DFT results

compound, case, method, average effective coordination number of Al, mean Al bond length [Å], average effective coordination number of Ga, mean Ga bond length [Å], average effective coordination number of Gd, mean Gd bond length [Å]
"AlN in the flat-layer P6_3/mmc-type hexagonal structure (planarity imposed), with Ga on 16.7% and Gd on 16.7% of cation sites", "unstressed, disorder represented by a single Al₃₂Ga₈Gd₈N₄₈ quasirandom cell", r²SCAN+rVV10, 4.2, 1.957, 4.0, 1.992, 4.7, 2.251